Task: estimate the vdW-DF-cx result for rhombohedral BaSr₂In₄O₉ (R32, rhombohedral) (remark: doubtful: it includes the strain energy of another functional's geometry).
Answer: formation energy -2.18 eV per atom

Q: What does HSE06 give for Hf2TaNbC4 (I4/mmm) (remark: doubtful: it includes the strain energy of another functional's geometry)?
A: The formation energy is -0.90 eV per atom.

Q: What does PET-OMAD-S (machine-learned potential) give for MgCaTe2 (P4/mmm)?
A: The formation energy is -1.20 eV per atom.

Q: What does SevenNet-0 (machine-learned potential) give for tetragonal Ca₂AlC₄ (I4/mmm, tetragonal)?
A: The formation energy is 1.39 eV per atom.

Q: What does PBEsol give for rhombohedral PtSn₃S₈ (R-3m, rhombohedral)?
A: The formation energy is -0.46 eV per atom.

Task: estimate the RPA@r²SCAN result for AlAsO4 (I41/amd).
Answer: formation energy -2.08 eV per atom
In the lab, AlAsO4 (P3121) shows a formation enthalpy of -1431.1 kJ/mol, or -2.4721 eV/atom (298.15 K).

Q: What does PBEsol+D3(BJ) give for rhombohedral LiMgP (R-3m, rhombohedral)?
A: The formation energy is -0.77 eV per atom.

Q: What does optPBE-vdW give for tetragonal EuRhSi (P4/nmm, tetragonal)?
A: The formation energy is -0.84 eV per atom.

Q: What does r²SCAN give for tetragonal ZrNi₂B₂ (I4/mmm, tetragonal)?
A: The formation energy is -0.67 eV per atom.

Task: estimate the PBEsol result for rhombohedral Y₂GaTe (R-3m, rhombohedral).
Answer: formation energy -1.00 eV per atom

Task: estimate the PET-OMat-S (machine-learned potential) result for rhombohedral K₄CdAs₂ (R-3m, rhombohedral).
Answer: formation energy -0.43 eV per atom

Task: estimate the RPA@r²SCAN result for orthorhombic Li₂PdF₃Br (Amm2, orthorhombic) (remark: doubtful: it includes the strain energy of another functional's geometry).
Answer: formation energy -1.87 eV per atom

Q: What does PET-OMAD-S (machine-learned potential) give for orthorhombic YScN₂ (Cmmm, orthorhombic)?
A: The formation energy is -1.92 eV per atom.

Q: What does MACE-MPA-0 (machine-learned potential) give for tetragonal Sr₂Cu₂MgO₂S₂ (I4/mmm, tetragonal)?
A: The formation energy is -1.76 eV per atom.

Task: estimate the r²SCAN+rVV10 result for Ta5VSe4 (Cmmm).
Answer: formation energy -0.58 eV per atom

Task: estimate the optB88-vdW result for rhombohedral InGa₄PAs₄ (R3m, rhombohedral) (remark: doubtful: it includes the strain energy of another functional's geometry).
Answer: formation energy -0.29 eV per atom